{"formula": "orthorhombic AgZn₅", "sg": "Cmmm, #65", "xc": "PET-OMAD-S (machine-learned potential)", "compression modulus [GPa]": 110}
{"formula": "YNaSn2S4", "sg": "P2/m", "xc": "SevenNet-l3i5 (machine-learned potential)", "compression modulus [GPa]": 50}
{"formula": "monoclinic K₂Li₂HfSe₄", "sg": "C2/m, #12", "xc": "hybrid DFT (HSE06)", "compression modulus [GPa]": 33}
{"formula": "cubic KFeTa₂O₆", "sg": "Fm3̄m, #225", "xc": "DFT (PBEsol)", "remark": "not the ground state", "compression modulus [GPa]": 213}
{"formula": "orthorhombic Fe₄Pt₃Mn", "sg": "Pmmm, #47", "xc": "DFT (PBEsol)", "compression modulus [GPa]": 178}
{"formula": "CaK2I4", "sg": "C2/m", "xc": "DFT (PBEsol)", "compression modulus [GPa]": 12}
{"formula": "monoclinic YC₂ (yttrium dicarbide)", "sg": "C2/c, #15", "xc": "PET-OMat-S (machine-learned potential)", "compression modulus [GPa]": 95}
{"formula": "tetragonal Cr₄NbGa₃", "sg": "I4/mmm, #139", "xc": "PET-OMat-S (machine-learned potential)", "compression modulus [GPa]": 139}
{"formula": "rhombohedral Ta₅Mo₂", "sg": "R3̄m, #166", "xc": "PET-OMat-S (machine-learned potential)", "compression modulus [GPa]": 205}
{"formula": "Ag4Zn2Si2SeSTe6", "sg": "P1", "xc": "MACE-MPA-0 (machine-learned potential)", "compression modulus [GPa]": 40}
{"formula": "tetragonal Ru₂MoNiAl₄", "sg": "P4mm, #99", "xc": "DFT (PBEsol)", "compression modulus [GPa]": 196}
{"formula": "rhombohedral TaW₆Al", "sg": "R3̄m, #166", "xc": "DFT (r2SCAN)", "compression modulus [GPa]": 273}
{"formula": "tetragonal V₃WC₄", "sg": "P4/mmm, #123", "xc": "hybrid DFT (HSE06)", "compression modulus [GPa]": 359}
{"formula": "B2 NiHf", "sg": "Pm-3m", "xc": "DFT-LDA", "compression modulus [GPa]": 177}
{"formula": "monoclinic VMoB₂", "sg": "Cc, #9", "xc": "PET-OMat-S (machine-learned potential)", "compression modulus [GPa]": 280}
{"formula": "monoclinic ZrSnMoO₆", "sg": "Cm, #8", "xc": "PET-OMat-S (machine-learned potential)", "remark": "doubtful: it relaxed to a cell whose proportions differ from the given one's by over 8%", "compression modulus [GPa]": 119}
{"formula": "rhombohedral Mg₂BO₃F", "sg": "R3̄c, #167", "xc": "DFT (r2SCAN)", "compression modulus [GPa]": 80}
{"formula": "tetragonal GaSnBi", "sg": "I4mm, #107", "xc": "DFT (PBEsol)", "compression modulus [GPa]": 56}
{"formula": "Ag3Cd2SbO6", "sg": "C2/m", "xc": "DFT (PBEsol)", "compression modulus [GPa]": 109}
{"formula": "hexagonal U₂Zr", "sg": "P6/mmm, #191", "xc": "DFT (PBEsol)", "compression modulus [GPa]": 123}
{"formula": "FeIr6Cu", "sg": "P4/mmm", "xc": "PET-OMat-S (machine-learned potential)", "compression modulus [GPa]": 289}
{"formula": "LuSbO4", "sg": "P21/c", "case": "on the lattice of LuBiO4", "xc": "DFT (PBEsol)", "compression modulus [GPa]": 100}
{"formula": "hexagonal Ti₆Ge₂Pt", "sg": "P6̄2m, #189", "xc": "PET-MAD-S 1.6 (machine-learned potential)", "compression modulus [GPa]": 130}
{"formula": "tetragonal FeIr₉Cu₂", "sg": "P4/mmm, #123", "xc": "PET-OMat-S (machine-learned potential)", "compression modulus [GPa]": 273}